Relaxed structures from a DFT study of Cu on Si's site in SiGe (F-43m); an ordered alloy

They can include metastable forms, forms that only their symmetry keeps from distorting, and reference structures, such as a clean host or a free molecule. Many lattices were held, and may come from another functional. Learned potentials proposed many of the starting structures, and made any amorphous part.

A supercell with the defect (1 Cu, 108 Ge and 107 Si atoms, charge -3), relaxed in r2SCAN:
216
Lattice="-0.0001 0 -16.6403 16.6402 0 0.0001 0 -16.6402 0" pbc="T T T"
Si 1.335 -15.268 -15.269
Si 6.92 -15.265 -15.266
Si 12.487 -15.253 -15.252
Si 4.148 -12.494 -15.266
Si 9.706 -12.482 -15.254
Si 15.253 -12.487 -15.252
Si 1.386 -9.706 -15.256
Si 6.93 -9.706 -15.255
Si 12.482 -9.706 -15.254
Si 4.158 -6.923 -15.255
Si 9.705 -6.93 -15.255
Si 15.265 -6.92 -15.266
Si 6.923 -4.158 -15.255
Si 1.432 -4.136 -15.278
Si 12.493 -4.148 -15.266
Si 4.136 -1.433 -15.278
Si 9.706 -1.386 -15.256
Si 15.267 -1.335 -15.268
Ge 0.012 -13.861 -13.857
Ge 5.543 -13.871 -13.87
Ge 11.096 -13.871 -13.868
Ge 2.774 -11.097 -13.87
Ge 8.317 -11.095 -13.869
Ge 13.87 -11.096 -13.869
Ge 0 -8.316 -13.869
Ge 5.542 -8.317 -13.871
Ge 11.095 -8.317 -13.869
Ge 2.757 -5.547 -13.866
Ge 8.317 -5.543 -13.871
Ge 13.871 -5.543 -13.87
Ge 0.003 -2.768 -13.9
Ge 5.547 -2.757 -13.866
Ge 11.097 -2.774 -13.869
Ge 2.768 -0.003 -13.9
Ge 8.316 0 -13.869
Ge 13.861 -0.012 -13.857
Si 4.147 -15.266 -12.494
Si 9.706 -15.255 -12.482
Si 15.252 -15.253 -12.484
Si 1.383 -12.471 -12.471
Si 6.93 -12.483 -12.484
Si 12.482 -12.482 -12.481
Si 4.158 -9.706 -12.483
Si 9.706 -9.706 -12.482
Si 15.255 -9.706 -12.482
Si 1.392 -6.938 -12.475
Si 6.93 -6.93 -12.483
Si 12.483 -6.93 -12.484
Si 4.158 -4.158 -12.491
Si 9.706 -4.159 -12.483
Si 15.265 -4.148 -12.494
Si 1.385 -1.386 -12.499
Si 6.938 -1.392 -12.475
Si 12.471 -1.383 -12.471
Ge 2.775 -13.87 -11.096
Ge 8.319 -13.869 -11.095
Ge 13.87 -13.87 -11.092
Ge 0.002 -11.09 -11.087
Ge 5.545 -11.095 -11.096
Ge 11.096 -11.096 -11.093
Ge 2.771 -8.323 -11.09
Ge 8.318 -8.318 -11.096
Ge 13.869 -8.319 -11.095
Ge 0 -5.545 -11.097
Ge 5.543 -5.543 -11.097
Ge 11.095 -5.545 -11.096
Ge 2.771 -2.771 -11.1
Ge 8.323 -2.771 -11.09
Ge 13.87 -2.775 -11.096
Ge 0.003 -0.003 -11.098
Ge 5.545 0 -11.097
Ge 11.089 -0.002 -11.087
Si 1.387 -15.257 -9.706
Si 6.932 -15.255 -9.708
Si 12.484 -15.256 -9.704
Si 4.159 -12.482 -9.707
Si 9.707 -12.482 -9.706
Si 15.256 -12.484 -9.704
Si 1.389 -9.707 -9.707
Si 6.932 -9.706 -9.707
Si 12.482 -9.708 -9.706
Si 4.158 -6.93 -9.708
Si 9.706 -6.932 -9.707
Si 15.255 -6.932 -9.707
Si 1.386 -4.157 -9.708
Si 6.93 -4.159 -9.708
Si 12.482 -4.16 -9.707
Si 4.157 -1.386 -9.708
Si 9.707 -1.389 -9.707
Si 15.256 -1.387 -9.706
Ge 0.001 -13.872 -8.313
Ge 5.545 -13.87 -8.318
Ge 11.096 -13.869 -8.317
Ge 2.772 -11.09 -8.324
Ge 8.32 -11.096 -8.318
Ge 13.869 -11.097 -8.317
Ge 0.001 -8.327 -8.324
Ge 5.545 -8.317 -8.318
Ge 11.096 -8.32 -8.318
Ge 2.774 -5.544 -8.317
Ge 8.317 -5.545 -8.318
Ge 13.87 -5.545 -8.318
Ge 0.003 -2.772 -8.313
Ge 5.544 -2.774 -8.317
Ge 11.09 -2.772 -8.323
Ge 2.772 -0.003 -8.313
Ge 8.326 -0.002 -8.324
Ge 13.871 -0.001 -8.313
Si 4.162 -15.253 -6.926
Si 9.71 -15.256 -6.93
Si 15.271 -15.271 -6.913
Si 1.395 -12.475 -6.939
Si 6.933 -12.482 -6.931
Si 12.487 -12.487 -6.926
Si 4.159 -9.706 -6.932
Si 9.707 -9.708 -6.931
Si 15.256 -9.71 -6.93
Si 1.383 -6.943 -6.943
Si 6.93 -6.93 -6.93
Si 12.482 -6.933 -6.931
Si 9.706 -4.16 -6.932
Si 15.253 -4.162 -6.926
Si 4.148 -4.148 -6.92
Si 1.388 -1.388 -6.915
Si 6.943 -1.383 -6.943
Si 12.475 -1.395 -6.939
Ge 0.012 -5.557 -5.553
Ge 5.556 -0.013 -5.553
Ge 2.762 -13.864 -5.549
Ge 8.321 -13.87 -5.544
Ge 13.876 -13.875 -5.538
Ge 0.001 -11.101 -5.542
Ge 5.545 -11.096 -5.543
Ge 11.096 -11.097 -5.545
Ge 2.775 -8.318 -5.543
Ge 8.319 -8.319 -5.545
Ge 13.87 -8.322 -5.544
Ge 5.543 -5.543 -5.542
Ge 11.095 -5.545 -5.543
Ge 2.77 -2.77 -5.512
Ge 8.318 -2.775 -5.543
Ge 13.865 -2.762 -5.549
Ge 0.011 -0.011 -5.504
Ge 11.101 -0.001 -5.542
Si 6.93 -15.253 -4.161
Si 4.162 -12.487 -4.161
Si 9.71 -12.484 -4.158
Si 1.387 -9.708 -4.157
Si 6.932 -9.706 -4.159
Si 12.484 -9.71 -4.158
Si 9.706 -6.932 -4.159
Si 15.253 -6.93 -4.161
Si 12.487 -4.162 -4.161
Si 9.708 -1.387 -4.157
Si 1.444 -15.278 -4.136
Si 12.5 -15.271 -4.142
Si 15.271 -12.5 -4.142
Si 4.148 -6.92 -4.148
Si 1.335 -4.146 -4.147
Si 6.919 -4.147 -4.148
Si 15.278 -1.444 -4.136
Si 4.145 -1.335 -4.146
Ge 0.011 -13.91 -2.763
Ge 5.556 -13.861 -2.761
Ge 11.1 -13.872 -2.772
Ge 2.772 -11.101 -2.77
Ge 8.327 -11.089 -2.772
Ge 13.871 -11.101 -2.772
Ge 0.003 -8.316 -2.77
Ge 5.545 -8.316 -2.773
Ge 11.089 -8.327 -2.772
Ge 13.861 -5.556 -2.761
Ge 2.768 -5.514 -2.77
Ge 8.316 -5.545 -2.773
Ge 5.514 -2.768 -2.77
Ge 11.101 -2.772 -2.77
Ge 8.316 -0.003 -2.77
Ge 13.909 -0.011 -2.763
Ge 0.067 -2.722 -2.707
Ge 2.722 -0.066 -2.707
Si 4.146 -15.267 -1.439
Si 9.708 -15.257 -1.386
Si 1.388 -12.499 -1.386
Si 6.943 -12.471 -1.39
Si 12.475 -12.475 -1.378
Si 4.157 -9.706 -1.387
Si 9.707 -9.707 -1.384
Si 15.257 -9.708 -1.386
Si 1.386 -6.914 -1.388
Si 6.938 -6.938 -1.381
Si 12.471 -6.943 -1.39
Si 9.706 -4.157 -1.387
Si 15.268 -4.145 -1.439
Cu 1.377 -1.377 -1.397
Si 6.914 -1.386 -1.388
Si 12.499 -1.388 -1.386
Si 15.278 -15.278 -1.329
Si 4.135 -4.136 -1.341
Ge 2.699 -2.7 -0.073
Ge 0.066 -0.067 -0.052
Ge 2.77 -13.902 -0.003
Ge 8.318 -13.87 0.002
Ge 13.864 -13.864 -0.011
Ge 0.003 -11.101 -0.001
Ge 5.544 -11.097 0.001
Ge 11.09 -11.09 -0.001
Ge 2.771 -8.314 -0.003
Ge 8.323 -8.323 -0.003
Ge 13.87 -8.318 0.002
Ge 0.003 -5.514 -0.005
Ge 5.547 -5.547 -0.016
Ge 11.097 -5.544 0.001
Ge 8.314 -2.771 -0.002
Ge 13.901 -2.77 -0.003
Ge 5.514 -0.003 -0.005
Ge 11.101 -0.003 -0.001
